DFT results

| Crystal | Theory | Result |
|---|---|---|
| amorphous Ti$_{0.50}$(Si,Ge)0.50 contact to Si$_{0.5}$Ge$_{0.5}$ with Si replaced by Se at film site 19 (neighbouring atoms 7 Ti, 1 Ge and 1 Si, wide sample 2) | r2SCAN (VASP, relaxed) | E$_{seg}$ relative to the bulk -1.85 eV; change in electron Schottky barrier height -0.018 eV; change in volume relative to the undoped structure 3.72 Å3 |
| sample 26 of the contact of amorphous Ti$_{0.50}$Si$_{0.50}$ on silicon with Si replaced by B at plane 4, site 1 (4 Si neighbours) | PET-MAD (a learned potential, unrelaxed) | E$_{seg}$ relative to the bulk -0.188 eV |
| S for Si in plane 5 (site 4, with 4 Si as neighbours) at a contact of amorphous Ti0.50(Si,Ge)0.50 on Si0.5Ge0.5, wide sample 5 | PET-MAD (a learned potential, unrelaxed) | E$_{seg}$ relative to the bulk -0.13 eV |
| As_Ge substitutional defect with 5 Ti, 1 Ge and 1 Si neighbours in the a-Ti$_{0.33}$(Si,Ge)0.67 contact layer on Si$_{0.5}$Ge$_{0.5}$ (site 5 of sample 2) | r2SCAN (our DFT code, unrelaxed) | E$_{seg}$ relative to the bulk -0.982 eV; change in electron Schottky barrier height -0.0719 eV |
| Ga_Ge substitutional defect with 3 Ti, 2 Ge and 1 Si neighbours in the a-Ti$_{0.33}$(Si,Ge)0.67 contact layer on Si$_{0.5}$Ge$_{0.5}$ (site 5 of sample 4) | PET-MAD (a learned potential, unrelaxed) | E$_{seg}$ relative to the bulk -0.126 eV |
| sample 11 of the Si/amorphous Ti$_{0.50}$Si$_{0.50}$ junction with Si replaced by Sn at site 1 of the film (neighbour shell of 6 Ti and 2 Si) | HSE06 + SOC | E$_{seg}$ relative to the bulk 0.478 eV; change in electron Schottky barrier height -0.00271 eV |
| sample 10 of the Si/amorphous Ti$_{0.50}$Si$_{0.50}$ junction with Si replaced by Se at site 3 of the film (neighbour shell of 4 Ti and 1 Si) | PET-MAD (a learned potential, unrelaxed) | E$_{seg}$ relative to the bulk -2.00 eV |
| P for Si in the film (site 11, with 8 Ti and 1 Si as neighbours) at a contact of amorphous Ti0.50Si0.50 on Si, sample 14 | PET-MAD (a learned potential, unrelaxed) | E$_{seg}$ relative to the bulk -0.701 eV |
| Sn for Si in plane 4 (site 2, with 4 Si as neighbours) at a contact of amorphous Ti0.33(Si,Ge)0.67 on Si0.5Ge0.5, sample 3 | r2SCAN (VASP, relaxed, force limit: 0.01, spin orbit: False) | E$_{seg}$ relative to the bulk 0.103 eV; change in electron Schottky barrier height -0.0229 eV; change in volume relative to the undoped structure 7.41 Å3 |
| Sb dopant occupying Si site 4 in plane 1 of an amorphous Ti$_{0.50}$Si$_{0.50}$ contact to Si (2 Ti and 2 Si nearest neighbors, sample 8) | PET-MAD (a learned potential, unrelaxed) | E$_{seg}$ relative to the bulk -1.66 eV |
| sample 3 of the contact of amorphous Ti$_{0.33}$Si$_{0.67}$ on silicon with Si replaced by In at plane 3, site 4 (4 Si neighbours) | r2SCAN (VASP, relaxed) | E$_{seg}$ relative to the bulk -0.668 eV; change in electron Schottky barrier height 0.554 eV; change in volume relative to the undoped structure 7.81 Å3 |
| sample 3 of the contact of amorphous Pt$_{0.50}$Si$_{0.50}$ on silicon with Si replaced by P at plane 4, site 1 (4 Si neighbours) | r2SCAN (VASP, relaxed) | E$_{seg}$ relative to the bulk -0.65 eV; change in electron Schottky barrier height -0.914 eV; change in volume relative to the undoped structure -0.358 Å3 |
| sulfur incorporated in the film on the Si site surrounded by 7 Ti and 2 Si atoms (site 6) in wide sample 3 of silicon contacted with amorphous Ti$_{0.50}$Si$_{0.50}$ | HSE06 + SOC | E$_{seg}$ relative to the bulk -1.75 eV; change in electron Schottky barrier height 0.0354 eV |
| P for Ge in the film (site 6, with 7 Ti, 1 Ge and 1 Si as neighbours) at a contact of amorphous Ti0.50(Si,Ge)0.50 on Si0.5Ge0.5, sample 4 | r2SCAN (our DFT code, unrelaxed) | E$_{seg}$ relative to the bulk -1.17 eV; change in electron Schottky barrier height -0.00569 eV |
| sample 3 of the contact of amorphous Co$_{0.50}$Si$_{0.50}$ on silicon with Si replaced by B at plane 4, site 1 (4 Si neighbours) | PET-MAD (a learned potential, unrelaxed) | E$_{seg}$ relative to the bulk -0.00128 eV |
| In-on-Ge substitutional defect with 1 Ti and 4 Ge neighbours in the amorphous Ti$_{0.33}$(Si,Ge)0.67 overlayer on Si$_{0.5}$Ge$_{0.5}$ (contact sample 2, site 1) | r2SCAN (VASP, relaxed) | E$_{seg}$ relative to the bulk -1.18 eV; change in electron Schottky barrier height -0.0863 eV; change in volume relative to the undoped structure 4.35 Å3 |